We ran r2SCAN+rVV10 on indium (Cmcm) and found that its formation energy is 0.0 eV/atom. We ran hybrid DFT (HSE06) on CaZn(SO4)2 (C2/m) and found that its formation energy is -1.9 eV/atom. When NbMoGe2Sb2 (Pmma) is calculated with DFT (r2SCAN), the formation energy is -0.2 eV/atom. We ran hybrid DFT (HSE06) on Sr12BiTa7O32 (P1) and found that its formation energy is -2.9 eV/atom. When triclinic niobium trisulfide is calculated with r2SCAN+D4, the formation energy is -1.0 eV/atom. We ran r2SCANh on In2(CN2)3 (P312) and found that its formation energy is 0.0 eV/atom. When zinc-blende ZnPo is calculated with r2SCAN+rVV10, the formation energy is -0.3 eV/atom. We ran DFT (r2SCAN) on TiTaTc2 (Fm-3m) and found that its formation energy is -0.6 eV/atom. We ran DFT-PBEsol on La2SnSb2Te3 (P4/nmm) and found that its formation energy is -1.0 eV/atom. We ran SCAN on scandium aluminate perovskite (Pnma) and found that its formation energy is -3.6 eV/atom. We ran DFT (r2SCAN) on MgCrVO4 (Imma) and found that its formation energy is -2.7 eV/atom. We ran DFT (r2SCAN) on BaCu2SnS4 (Ama2) and found that its formation energy is -1.0 eV/atom. We ran DFT-PBEsol on ZnAl31As31Po (R3m) and found that its formation energy is -0.4 eV/atom. We ran r2SCAN+D4 on Ta3Nb2O11ClF (Cmcm) and found that its formation energy is -2.9 eV/atom. When RbSrCl3 (Pnma) is calculated with DFT (r2SCAN), the formation energy is -2.6 eV/atom. We ran DFT (r2SCAN) on sodium auride (P2_13) and found that its formation energy is -0.2 eV/atom.